First-principles data

At the DFT (PBEsol) level, the Ir2GaAl (103) surface (space group P4/mmm) shows a work function of 4.8 eV.

According to r2SCAN meta-GGA, the ScRh4Si2 (410) surface (space group Pnma) has a work function of 4.6 eV.

According to r2SCAN meta-GGA, the NbW9 (210) surface (space group P-1) has a work function of 4.8 eV.

According to r2SCAN meta-GGA, the Ta5B6 (010) surface (space group Cmmm) has a work function of 4.9 eV.